- InGaAl2Sb4 in I-42m: r2SCANh (remark: doubtful: it includes the strain energy of another functional's geometry) energy of mixing from InAlSb2 and GaAlSb2 in the P-4m2 structure -0.756 meV/atom